We ran r²SCAN on Ir<sub>2</sub>MnSb [I4/mmm] and found that its net magnetic moment μ is 1.08 Bohr magnetons per atom. We ran r²SCAN+rVV10 on F<sub>6</sub>Hg<sub>3</sub>Nb [P-31m] and found that its net magnetic moment μ is 0.00 Bohr magnetons per atom.